formula  method  remark  result
PtBi2 in contact with InAlP2 (110)  r2SCAN with HSE06 band edges  this method failed its lab check  electron Schottky barrier 1.39 eV; hole Schottky barrier 0.85 eV
amorphous Zr0.7Nb0.3O1.31N0.56 on 4H-SiC  r2SCAN with hybrid band edges  a learned potential made the glass; this method failed a lab check: barrier for electrons  electron barrier height -0.842 eV